compound & space group & case & method & remark & vacuum work function [eV] & expt. \\
\hline
AuAsTe (010) & P$\bar{1}$ & film 10.7 angstroms in thickness & HSE06 hybrid DFT & - & 4.3 & - \\
Zr$_4$TaN$_4$ (zirconium tantalum nitride) & I4/m & (001) slab, film 6.9 angstroms in thickness & HSE06 hybrid DFT & - & 3.0 & - \\
Y$_2$ScAg intermetallic & P4/mmm & (110) slab, film 7.4 angstroms in thickness & HISS & - & 3.0 & - \\
YCu2As2 & P-3m1 & (11-20) surface, 4.0 Å film & N12 & - & 4.1 & - \\
Zr$_4$NO (110) & I4$_1$md & film 10.7 angstroms in thickness & vdW-DF3-opt2 & - & 3.6 & - \\
YRuCo$_2$Ga$_4$ intermetallic & R$\bar{3}$m & (10$\bar{1}$0) slab, film 4.7 angstroms in thickness & DFT-LDA & doubtful & 3.9 & - \\
VO2 & P-1 & (010) surface, 5.0 Å film & GGA-PBEsol & - & 4.8 & VO2 (P21/c): work function = 4.81 eV \\
ThSi2-type uranium disilicide (100) & - & film 7.7 angstroms in thickness & HSEsol & - & 3.9 & USi2 (phase not stated): work function = 3 eV (thermionic emission) \\
Mn$_2$Zn$_5$ intermetallic & C2/c & (110) slab, film 8.6 angstroms in thickness & r2SCAN meta-GGA & not the ground state & 4.3 & - \\
IrSb2 & P21/c & (001) surface, 12.2 Å film & HSE06 hybrid DFT & - & 4.7 & - \\
Ru$_4$Co intermetallic & - & (0001)-oriented film, film thickness ~11 Å, {111}-oriented with respect to the parent cubic axes, Fe in place of the outermost Ru & HSE06 hybrid DFT & doubtful & 4.4 & - \\
Sr$_2$ZnGa$_2$ intermetallic & C2/m & (010) slab, film 4.7 angstroms in thickness & HSE12 & - & 2.6 & - \\
iron monoaluminide (110) & Imma & film 9.6 angstroms in thickness & DFT-LDA & - & 4.5 & - \\
MgLaCu$_2$ intermetallic & P6$_3$/mmc & (10$\bar{1}$0) slab, film 11.9 angstroms in thickness & GGA-PBEsol & - & 3.0 & - \\
V$_8$Au intermetallic & I4/mmm & (100) slab, film 17.7 angstroms in thickness & HSE06 hybrid DFT & doubtful: a missing or small moment may come from starting with too little spin, or none & 3.7 & - \\
YNiZnSi$_2$ (yttrium nickel zinc silicide) & I$\bar{4}$m2 & (100) slab, film 5.9 angstroms in thickness & GGA-PBEsol & - & 4.4 & - \\
ZrTiB$_4$ (zirconium titanium boride) & P6/mmm & (11$\bar{2}$0) slab, film 4.6 angstroms in thickness & HSE12s & - & 4.3 & - \\
Ti$_2$VPd$_8$ intermetallic & C2/m & (100) slab, film 13.1 angstroms in thickness & OFR2 & - & 3.6 & - \\
Hf$_2$MoIn intermetallic & P4/mmm & (110) slab, film 9.7 angstroms in thickness & GGA-PBEsol & - & 4.5 & - \\
Mg$_5$Y intermetallic & R32 & (10$\bar{1}$0) slab, film 9.6 angstroms in thickness & r2SCAN meta-GGA & - & 3.3 & - \\
MnCoPtGa intermetallic & F$\bar{4}$3m & (110) slab, film 8.4 angstroms in thickness & GGA-PBEsol & - & 4.8 & - \\
TiCoGe$_2$ (titanium cobalt germanide) & P4/nmm & (100) slab, film 9.2 angstroms in thickness & GGA-PBEsol & - & 4.5 & - \\
TaMoN (tantalum molybdenum nitride) & P4/nmm & (101) slab, film 11.4 angstroms in thickness & r²SCAN+SOC & - & 4.7 & - \\
Zr$_3$Te (zirconium telluride) & - & (110)-oriented film, roughly 10 angstroms thick & DFT-LDA & - & 4.2 & - \\
TiSbSe4 & - & neutral Se vacancy (next to 2 Sb and 1 Ti) in a sheet, 36-atom cell & GGA-PBEsol & - & 5.5 & - \\
Pd5CuIn4 & P4/mmm & (110) surface, 9.1 Å film & r2SCAN meta-GGA & - & 4.6 & - \\
Sc$_3$PdAl$_3$Si$_2$ (scandium palladium aluminum silicide) & P$\bar{6}$2m & (10$\bar{1}$0) slab, film 17.1 angstroms in thickness & r²SCAN+D3(BJ) & - & 3.3 & - \\
Sn$_2$Ge$_3$C (11$\bar{2}$0) & P3m1 & film 5.9 angstroms in thickness & optB88-vdW & - & 4.5 & - \\
Nb$_2$CN (110) & Cmc2$_1$ & film 8.2 angstroms in thickness & GGA-PBEsol & - & 3.0 & - \\
PdNi2Zn3 & - & (110) film, about 8 Å thick & GGA-PBEsol & - & 4.6 & - \\
CaIr$_2$RhAl$_4$ intermetallic & R$\bar{3}$m & (10$\bar{1}$0) slab, film 3.6 angstroms in thickness & GGA-PBEsol & - & 4.0 & - \\
La$_4$Au$_2$Ag$_3$ intermetallic & P$\bar{3}$m1 & (10$\bar{1}$0) slab, film 8.8 angstroms in thickness & r2SCAN meta-GGA & - & 3.0 & - \\